Computed values

1. AlI3 adsorbed on Al-terminated θ-CuAl2(001) precovered with 2.2 Me-amd per nm², 1.83 nm² cell, Me-amd: N,N'-dimethylacetamidinate: rev-vdW-DF2 (remark: the layer rearranges into a higher form than its reference, and a lower one may exist; the layer has a lower arrangement that the search missed) net Bader charge on the adsorbate -1.14 e, work function change on adsorption 1.12 eV, highest harmonic wavenumber of the adsorbate 298 cm-1
2. Si(110)/SiO2/HfO2 stack, O vacancy (charge +2; 4.8 Å into the amorphous HfO2 from the SiO2/HfO2 interface nearest the channel's upper face; nearest its centre are O at 1.7 Å, Hf at 1.9 Å and O at 2.3 Å) in a stack: PBEsol on HSE06 geometries (remark: atoms' shifts narrowly missed their lab check; one small model of the interface; includes a wider rearrangement of the stack) initial-state Hf 4f binding-energy shift caused by the defect (one atom 2.6 Å from the defect's centre) -0.04 eV, initial-state O 1s binding-energy shift caused by the defect (one atom 2.7 Å from the defect's centre) 0.06 eV, initial-state O 1s binding-energy shift caused by the defect (one atom 2.8 Å from the defect's centre) 0.41 eV, initial-state O 1s binding-energy shift caused by the defect (one atom 3.0 Å from the defect's centre) 0.23 eV, initial-state O 1s binding-energy shift caused by the defect (one atom 3.1 Å from the defect's centre, the lower in value of 2 sorts there) 0.07 eV, initial-state O 1s binding-energy shift caused by the defect (one atom 3.1 Å from the defect's centre, the higher in value of 2 sorts there) 0.15 eV
3. third transition state (TS3) in the mechanism by which HCl breaks the Al–As bond of AlCl2(H2O)-AsH2 (a cluster representing AlAs) in water, 3 further explicit waters, etchant at 1 mol/L, its parts already together, a path on which the metal first binds the new group; at this point: Al-As breaks: B3LYP-D4/C-PCM (remark: the vibrations don't confirm a saddle) Al-As distance (bond to the leaving group) 3.592 Å, magnitude of the imaginary frequency 24 cm-1
4. amorphous In-Ga-O with In:Ga = 2:1, Ga atom (with a share of the trapped electrons; neighbours O at 1.88, 1.92 and 1.96 Å; nearest metal In at 2.77 Å; 1.6 Å from the defect) at an O vacancy (charge 0; the missing O was bonded to 2 In and 1 Ga; nearest metals Ga at 1.6 Å, In at 2.0 Å, In at 2.6 Å, In at 3.1 Å and In at 3.4 Å): HSE06 ΔSCF on r2SCAN geometries (remark: not checked against measurements; a learned potential made the glass) core-level Ga 2p binding-energy shift (relative to its element's mean in the defect-free film) -0.53 eV